Crystal & System & Method & Remark & Harmonic frequency [cm^-1] & Harmonic frequency of the deuterated isotopologue (D replacing H) [cm^-1] \\
\hline
α-cristobalite SiO$_{2}$(101) surface with 4.9 single silanol groups per nm² & band of the Hf-O stretch of O bonded to Hf and Y (one mode per cell) at the reacting site after the step Y-O-H* + HfCl4 → Y-O-HfCl3* + HCl (earlier: YCp3 binds at O-H and loses Cp as CpH, then H2O replaces the grafted group's Cp with OH, releasing CpH (twice)), 1.6 nm² per periodic cell & r2SCAN+rVV10 & such values missed their lab check in r2SCAN+rVV10; one OH had gained or lost an atom beforehand, which the equation doesn't show; the product may have lower forms & 829 & 829 \\